DFT results

r2SCAN+rVV10 run on a free-standing (110) film of 3 cation layers cut from α-PbO2-type (Pbcn) TiO2, indexed on a 4.5 × 5.5 × 4.9 Å cell, bare (remark: not checked against measurements) finished: surface stress σs parallel to the 4.88 Å side of the cell (+ tensile, − compressive) = -5.19 N/m, surface stress component perpendicular to the 4.88 Å axis (positive in tension) = -2.24 N/m, magnitude of the surface shear stress along the 4.88 Å cell edge = 0.00 N/m